Compound	Symmetry	Method	Magnetic moment per atom [Bohr magnetons per atom]
Nb5GaSn2	I4/mcm, No. 140	DFT (r2SCAN)	0.0
BaPaO3	Pm-3m, No. 221	DFT (r2SCAN)	0.0
Aurivillius-phase barium bismuth tantalate	I4/mmm, No. 139	DFT (r2SCAN)	0.0
cubic strontium titanium trioxide	-	DFT (r2SCAN)	0.0